Simulation summary

r2SCAN gives a (1 0 1)-oriented surface of monoclinic C3Mo2Ti2 in C2/m, monoclinic a surface energy of 2.21 J/m2.